Formula	Space group	Method	Atomic volume [Å³/atom]
Nb$_{3}$Pd	Pm$\bar{3}$n, cubic	DFT (LDA)	16.4